[DFT-LDA] ScBrCl2 (P1): calculated E_gap = 3.03 eV
[DFT-LDA] SnHf2SiO8 (C2/m) (remark: without LO-TO splitting): maximum zone-center phonon frequency (no LO-TO splitting) = 826 cm^-1
[DFT (PBEsol)] B19 TiAu (Pmma) (remark: without LO-TO splitting): maximum zone-center phonon frequency (no LO-TO splitting) = 229 cm^-1
[HSE06 hybrid DFT] NbMoV2C2 (P4mm): calculated E_gap = 0.00 eV
[DFT (PBEsol)] Y2Ag5PtP2 (Fmm2): E_form = -0.50 eV atom⁻¹
[DSH] HfPb2GeO8 (Immm): calculated lowest direct bandgap = 2.621 eV
[r2SCAN meta-GGA] Ga4Al2N4SbP (Cm): theoretical density = 5.122 g/cm³, mean nearest-neighbor separation = 2.022 Å, lattice parameter a = 5.994 Å, b-axis length = 10.38 Å, lattice parameter c = 5.988 Å, lattice angle β of the conventional cell = 109.4 deg
[SevenNet-0 (machine-learned potential)] Ba3Hf2PbO9 (P-3m1): atomic volume = 15.3 Å³/atom